First-principles data

Q: What does r2SCAN+U+rVV10 give for Ag₂Mn(CO₃)₂ (space group R3̄)?
A: The shear modulus is 13 GPa and the Young's modulus is 38 GPa.

Task: estimate the r2SCAN+rVV10 result for PbMnF₈ (space group C2/m).
Answer: shear modulus 14 GPa and Young's modulus 35 GPa

Q: What does r2SCAN+rVV10 give for Zn₆In₅GaAs₆Te₆ (space group P1)?
A: The shear modulus is 27 GPa and the Young's modulus is 69 GPa.

Task: estimate the DFT-r2SCAN result for Hf₂ReRh (space group Fm3̄m).
Answer: shear modulus 102 GPa and Young's modulus 262 GPa

Task: estimate the DFT-r2SCAN result for Ti₅Si₂As₂ (space group Cmce).
Answer: shear modulus 70 GPa and Young's modulus 181 GPa

Q: What does DFT (LDA) give for ZrAuIn (space group F4̄3m)?
A: The shear modulus is 57 GPa and the Young's modulus is 150 GPa.

Q: What does DFT-r2SCAN give for Co₆GeSi (space group R3̄m)?
A: The shear modulus is 92 GPa and the Young's modulus is 241 GPa.

Task: estimate the DFT-r2SCAN result for beta-AgI.
Answer: shear modulus 5 GPa and Young's modulus 14 GPa
Experimentally, it has a shear modulus of 4.39 GPa (wurtzite, 298 K, Hill average of measured single-crystal constants, ultrasonic pulse) and a Young's modulus of 12 GPa (β).

Q: What does DFT-r2SCAN give for rock-salt VC (space group Fm-3m)?
A: The shear modulus is 229 GPa and the Young's modulus is 555 GPa.
Measurements on it find a shear modulus of 159 GPa and a Young's modulus of 431 GPa (cubic face-centered).

Task: estimate the r2SCAN+rVV10 result for LiZnIn7Te8 (space group R3m).
Answer: shear modulus 14 GPa and Young's modulus 36 GPa

Q: What does DFT-r2SCAN give for Hf6Os4Au3 (space group I4/mmm)?
A: The shear modulus is 79 GPa and the Young's modulus is 210 GPa.

Q: What does r2SCAN+rVV10 give for RbCu₂TaTe₄ (space group Ama2)?
A: The shear modulus is 9 GPa and the Young's modulus is 25 GPa.

Task: estimate the r2SCAN+U result for BaNiO₃ (space group R3̄m).
Answer: shear modulus 36 GPa and Young's modulus 97 GPa

Q: What does DFT-r2SCAN give for Ni₅Pd₃ (space group R3̄m)?
A: The shear modulus is 67 GPa and the Young's modulus is 179 GPa.

Task: estimate the DFT-r2SCAN result for La₂Zn₄ThO₄S₅ (space group P4̄m2).
Answer: shear modulus 47.6 GPa and Young's modulus 121 GPa

Q: What does r2SCAN+U give for Li₂FeCrO₄ (space group Imma)?
A: The shear modulus is 87 GPa and the Young's modulus is 216 GPa.

Task: estimate the DFT-r2SCAN result for Hf2TiNb4C5 (space group P-3m1).
Answer: shear modulus 143 GPa and Young's modulus 357 GPa

Q: What does r2SCAN+rVV10 give for Sc₅Bi₄Te (space group I4/m)?
A: The shear modulus is 39 GPa and the Young's modulus is 99 GPa.

Q: What does DFT-r2SCAN give for CaLaAl₂Si₂ (space group P6̄m2)?
A: The shear modulus is 49 GPa and the Young's modulus is 117 GPa.

Task: estimate the DFT-r2SCAN result for CaMg₂B₃₀C₆N₂₄ (space group P3̄).
Answer: shear modulus 82 GPa and Young's modulus 201 GPa

Q: What does DFT-r2SCAN give for TiV₄₇Ga₁₅BC₁₆ (space group Pm)?
A: The shear modulus is 96 GPa and the Young's modulus is 247 GPa.

Task: estimate the DFT-r2SCAN result for Re₂GaAlSi₂ (space group Pmma).
Answer: shear modulus 177 GPa and Young's modulus 419 GPa

Task: estimate the DFT-r2SCAN result for Be4ThN4 (space group Cmmm).
Answer: shear modulus 97 GPa and Young's modulus 247 GPa

Task: estimate the DFT-r2SCAN result for In5As3P2 (space group Cmc21).
Answer: shear modulus 31 GPa and Young's modulus 79 GPa

Q: What does DFT-r2SCAN give for Mg₅O₄F₂ (space group P3̄m1)?
A: The shear modulus is 60 GPa and the Young's modulus is 143 GPa.

Q: What does DFT-r2SCAN give for Sc₃CrO₆ (space group R3̄)?
A: The shear modulus is 87 GPa and the Young's modulus is 226 GPa.

Q: What does DFT-r2SCAN give for MgCd3Te4 (space group I-42m)?
A: The shear modulus is 14 GPa and the Young's modulus is 37 GPa.

Q: What does DFT-r2SCAN give for Ti₄Ir₇Ge₆ (space group Im3̄m)?
A: The shear modulus is 96 GPa and the Young's modulus is 251 GPa.

Task: estimate the r2SCAN+rVV10 result for Ca₆Mg₂As₂Te₅ (space group R3̄m).
Answer: shear modulus 31 GPa and Young's modulus 76 GPa

Task: estimate the DFT-r2SCAN result for NaAlGe (space group R3̄m).
Answer: shear modulus 26 GPa and Young's modulus 64 GPa

Task: estimate the DFT-r2SCAN result for Mg₃Nb₂O₈ (space group Cmce).
Answer: shear modulus 61 GPa and Young's modulus 154 GPa

Task: estimate the DFT-r2SCAN result for Zr₁₅SbO₇N₁₇ (space group P1).
Answer: shear modulus 99 GPa and Young's modulus 257 GPa